Calculated properties

Within r²SCAN+rVV10, corrected for spin-orbit coupling, rock-salt BaTe in Fm3̄m, cubic is found to have a heat of formation of -2.1 eV per atom. When it is measured, the formation enthalpy is -64.4 kcal/mol (298 K).
Within GLLB-SC, Na2ZnSn2S6 in Fdd2 (on the r2SCAN+rVV10 structure) is found to have a computed band gap of 3.5 eV. Experimentally, it has a band gap of 2.71 eV (orthorhombic).